Computed values

We ran r²SCAN on HgWO4 in C2/c (at 600 K) and found that its median free path (heat carriers) is 6.3 nm, its median speed (heat carriers) is 1.8 km/s and its median lifetime (heat carriers) is 3.9 ps.
We ran r²SCAN on TaGaSrO5 in C2/c and found that its rms displacement along one axis at 298 K (Sr) is 0.101 Å, its rms displacement along one axis at 298 K (Ga) is 0.069 Å, its rms displacement along one axis at 298 K (Ta) is 0.064 Å and its rms displacement along one axis at 298 K (O) is 0.089 Å.
We ran r2SCAN+SOC on free holes in In2CdSiAs4 in I-42m (remark: The undoped crystal's own electrons and holes change the coefficient by 10 μV/K or more up to 10¹⁹ per cm³ at 900 K, and the second set's often at heavier doping and lower temperature too. Those values hang on the gap, and on giving electrons and holes the same relaxation time. r2SCAN usually makes a gap too narrow. HSE06 gives these bands a gap of 0.94 eV) and found that its Seebeck coefficient at 300 K (doping 1e+18 per cm³) is 465 μV/K, its Seebeck coefficient at 300 K (doping 1e+19 per cm³) is 278 μV/K, its Seebeck coefficient at 300 K (doping 1e+20 per cm³) is 130 μV/K and its Seebeck coefficient at 300 K (doping 1e+21 per cm³) is 47 μV/K.
We ran r2SCAN+SOC on free holes in ZrCu2TeS2 in C2/m (remark: The undoped crystal's own electrons and holes change the coefficient by 10 μV/K or more up to 10¹⁹ per cm³ at 600 K and up to 10¹⁹ at 900 K, and the second set's often at heavier doping and lower temperature too. Those values hang on the gap, and on giving electrons and holes the same relaxation time. r2SCAN usually makes a gap too narrow. HSE06 gives these bands a gap of 0.65 eV) and found that its Seebeck coefficient at 300 K (doping 1e+18 per cm³) is 422 μV/K, its Seebeck coefficient at 300 K (doping 1e+19 per cm³) is 237 μV/K and its Seebeck coefficient at 300 K (doping 1e+20 per cm³) is 67 μV/K.
When electrons in K5La4Si4O16F in I-4 is calculated with r2SCAN+SOC (remark: The electrons are so heavy that they may hop rather than move in bands, which the calculation assumes), the Seebeck coefficient at 600 K (doping 1e+18 per cm³) is -860 μV/K, the Seebeck coefficient at 600 K (doping 1e+19 per cm³) is -662 μV/K, the Seebeck coefficient at 600 K (doping 1e+20 per cm³) is -463 μV/K and the Seebeck coefficient at 600 K (doping 1e+21 per cm³) is -264 μV/K.
We ran HSE06+SOC on electrons in the conduction band of Cd2MgS3 in Cmc21 and found that its Seebeck coefficient at 900 K (doping 1e+18 per cm³) is -446 μV/K, its Seebeck coefficient at 900 K (doping 1e+19 per cm³) is -253 μV/K and its Seebeck coefficient at 900 K (doping 1e+20 per cm³) is -95 μV/K.
When Ag2CuInS4 in I-4 is calculated with r²SCAN (remark: without LO-TO splitting), the highest zone-center phonon is 310 cm-1.
When the Ge 3d5/2 core level of Ti8GeSi7 in P-1 is calculated with HSE, the binding energy from the Fermi level is 28.87 eV.
When Mg5CaS6 in C2/m is calculated with r²SCAN, the theoretical least direct gap is 4.17 eV.
When SrB2S4 in P21/c is calculated with r²SCAN, the electron Frohlich coupling is 2.89, the electron polaron binding is 80 meV, the electron polaron mass is 2.4 m_e, the hole Frohlich coupling is 3.17, the hole polaron binding is 88 meV and the mean longitudinal polar phonon is 27 meV.
We ran HSE06+SOC on SnZnSbAs in Cc and found that its undoped conductivity over relaxation time (300 K) is 0.00011 ×10¹⁸ per Ω m s, its undoped conductivity over relaxation time (600 K) is 0.025 ×10¹⁸ per Ω m s and its undoped conductivity over relaxation time (900 K) is 0.20 ×10¹⁸ per Ω m s.
We ran r²SCAN on Sn2Ba3 in P43212 and found that its highest phonon frequency is 143 cm-1, its mean phonon frequency is 77 cm-1, its Debye temperature of the mean phonon frequency is 147 K, its widest phonon gap is 25 cm-1, its zero point energy is 14.2 meV/atom and its isochoric specific heat at 298 K is 0.190 J/(g K).
When Sb2TeSe2 in R-3m is calculated with r2SCAN+rVV10, the highest mode slope is 2.7 cm-1/GPa, the highest mode Gruneisen parameter is 0.44, the least Gruneisen parameter of modes from 50 cm-1 is 0.24 and the bulk modulus is 31 GPa.
We ran r2SCAN+rVV10 and r2SCAN on Cd4SeS3 in Pmn21 and found that its strongest infrared line is 249 cm-1, its strongest infrared line's intensity is 472 km/mol, its total infrared intensity is 2004 km/mol and its highest polar longitudinal frequency is 299 cm-1.
When magnesium nitride in R-3c is calculated with r²SCAN, the mean on site force constant (Mg) is 169 N/m and the mean on site force constant (N) is 199 N/m.
When samarium nitride in Fm-3m is calculated with r²SCAN, the nearest neighbours (Sm–N) is 2.53 Å.